Formula	Symmetry	System	Functional	Magnetic moment [μB/atom]
HfMo2TiO8	P2/m	+1.5% uniaxial strain along [001]	r²SCAN+D3(BJ)	0.33
tetragonal MnCd3	P4/mmm	-	PBE	0.00